DFT results

Formula  Symmetry  Case  Theory  Assured hole Fermi surface complexity factor (HSE06)  Smallest HSE06-calculated vertical energy distance from the hole band to the next band near the VB edge [eV]  Average effective mass of the heavier carrier (HSE06) [m_0]
Zn2HgSbI3  Pmm2  carriers: both  HSE06  6.8  0.74  0.40